First-principles data

crystal & symmetry & case & functional & remark & result \\
\hline
K$_3$ReH$_6$ & Fm$\bar{3}$m, no. 225 & (110)-oriented surface, 6.0 Å film & optB88-vdW & - & net magnetization 0.2 μ_B/atom \\
In5NAs4 & I-4 & Pb substituting for In (next to 4 As), 1 in 20 & vdW-DF2 & - & calculated energy separation between the highest filled and lowest empty states 0.000 eV \\
PtPd$_4$Cu$_4$ & I4/mmm, no. 139 & - & hybrid DFT (HSE06) & - & density of states within about 0.2 eV of the Fermi energy 0.337 states/eV per atom \\
Hf$_2$NbSe$_2$Te$_4$ & P3m1, no. 156 & neutral V$_{Te}$ defect (site 4 of 4), 36-atom cell, from the pure elements & HSE06+D3(BJ) & doubtful: it includes the strain energy of another functional's geometry & formation enthalpy 3.8 eV \\
CsKS & P4/nmm & (100) surface, 7.6 Å film & DFT (LDA) & - & conduction band minimum below the vacuum level 1.7 eV \\
AgCu9 & P4/m & (101) surface, 12.2 Å film & r2SCAN+D3(BJ) & - & calculated E$_{gap}$ 0.0 eV \\
MgLaPdSi$_2$ & I$\bar{4}$m2, no. 119 & (100)-oriented surface, 12.5 Å film & PET-MAD-S 1.6 (machine-learned potential) & - & γ$_{surf}$ 1.4 J m-2 \\
PaCl4 & - & (001) film, about 8 Å thick, with F for the outermost Cl & DFT (r2SCAN) & - & largest atomic spin magnetic moment 0.816 Bohr magnetons \\
Rb$_2$TlInO$_4$ & P2/m, no. 10 & neutral V$_{In}$ defect, 32-atom cell, from the pure elements & r2SCAN+rVV10 & doubtful: it includes the strain energy of another functional's geometry & formation enthalpy 9.2 eV \\
Pt$_7$NiSi$_8$ & Pm, no. 6 & Ga$_{Pt}$ defect (site 7 of 7), 1 in 14 & vdW-DF-C09 & doubtful: it includes the strain energy of another functional's geometry & ΔE$_{sub}$ 2.8 eV \\
In7PbO12 & P1 & middle pair & OFR2 & doubtful: it includes the strain energy of another functional's geometry & energy of the pair relative to the two isolated defects -0.223 eV \\
BiSbSeTe$_2$ & - & Br$_{Te}$ defect (next to 3 Bi) in a sheet, 25% Br & hybrid DFT (HSE06) & doubtful & work function Φ 4.1 eV \\
Ga3PAsSb & Cmc21 & - & SevenNet-0 (machine-learned potential) & - & compression modulus 55 GPa \\
Pt$_4$Pd$_5$In$_4$ & P$\bar{1}$, no. 2 & Al$_{In}$ defect, 1 in 8 & DFT (r2SCAN) & - & density of states within about 0.4 eV of the Fermi energy 0.396 states/eV per atom \\
NdY$_3$S$_6$ & P2$_1$/m, no. 11 & (001)-oriented surface, 10.6 Å film & hybrid DFT (HSE06) & - & net magnetization 0.3 μ_B/atom \\
Sc$_2$Zr$_2$N$_3$ & C2/m, no. 12 & - & HISS+SOC & - & calculated E$_{gap}$ 0.0 eV \\